With r²SCAN, we obtain for NaRuO₃ (space group Cmcm) a volume of 11 Å³/atom.